a-InGaZnO4 with OH coverage of 6.9 nm⁻², C atom (in C2H6Al; bonded to 3 H and Al; one of 2 alike) of the adsorbed product of the step O-H* + AlMe3 → O-AlMe2* + CH4, coverage 0.86 per nm² | r2SCAN on r2SCAN+rVV10 geometries (remark: one small patch, and a learned potential made the glass; the surface is metastable, as it has a lower form; the product may have lower forms) | ground-state Bader charge of C: -0.74 e | final-state Bader charge of C, including the core-hole charge: -1.32 e | number of electrons gained by the adsorbate on core-hole formation from Bader analysis, which overestimates the charge transfer: 0.10 | max–min spread in initial-state C 1s chemical shifts among like atoms: 0.14 eV
(32-52) twin boundary in WC-type TaN | RPBE (remark: not checked against measurements) | work of separation, W_sep: 3.34 J/m^2
Ir(CH2CHCH)* → Ir* + CH2CHCH* step on aluminum/iridium-terminated IrAl(110) | harmonic transition-state theory on r2SCAN+rVV10//rev-vdW-DF2 (remark: the same calculation in rev-vdW-DF2 missed its lab check on barriers) | decadic logarithm of the forward rate coefficient in s⁻¹ at 200 °C: -0.4 | decadic logarithm of the forward rate coefficient in s⁻¹ at 300 °C: 2.0 | decadic logarithm of the forward rate coefficient in s⁻¹ at 400 °C: 3.7 | log10 of the site-normalized backward rate constant in s⁻¹ at unit coverages, 300 °C: 10.5
monoclinic HfO2 [P21/c], C on O's site next to N on O's site, charge +2, spin 1/2, on the O site with 3 Hf at a mean 2.08 Å and the O site with 3 Hf at a mean 2.08 Å, about C1 symmetry, nucleus: Hf with 6 O at 2.03 to 2.25 Å and 1 C at 2.38 Å, 2.38 Å from the atom with the most spin | hybrid DFT (HSE06) (remark: hardly checked against measurements for such a metal; the orbital term is left out, and may be large; the isotropic part lacks core polarization) | ¹⁷⁷Hf HFC principal value A_ii (lowest in magnitude): 40.4 MHz | ¹⁷⁷Hf HFC principal value A_ii (second largest in magnitude): 40.8 MHz | ¹⁷⁷Hf HFC principal value A_ii (greatest in magnitude): 55.6 MHz